{"compound": "C10H6Br2CuI4N2", "space_group": "P-1", "method": "optB88-vdW", "remark": "doubtful: it includes the strain energy of another functional's geometry", "formation energy from the elements [eV per atom]": -0.03}
{"compound": "Cd6HgTe7", "space_group": "R3m", "method": "AM05", "remark": "doubtful: it includes the strain energy of another functional's geometry", "formation energy from the elements [eV per atom]": -0.33}
{"compound": "LiAuCl2", "space_group": "R-3m", "method": "r²SCAN", "formation energy from the elements [eV per atom]": -1.18}
{"compound": "Ca4AsS2Cl", "space_group": "I4/mmm", "method": "HSE", "formation energy from the elements [eV per atom]": -2.04}
{"compound": "Ba2Au3Pb4As", "space_group": "P-4m2", "method": "rMS-RPBEl", "formation energy from the elements [eV per atom]": -0.47}
{"compound": "C10H12N2Se4", "space_group": "P-1", "method": "rVV10", "formation energy from the elements [eV per atom]": -0.02}
{"compound": "HfPdCu", "space_group": "I4mm", "method": "GGA-PBEsol", "formation energy from the elements [eV per atom]": -0.54}
{"compound": "ordered BaSi0.5Ge0.5Te3", "space_group": "P-1", "system": "ordered, space group P-1, 100% unlike pairs", "method": "SevenNet-l3i5 (machine-learned potential)", "formation energy from the elements [eV per atom]": -0.76}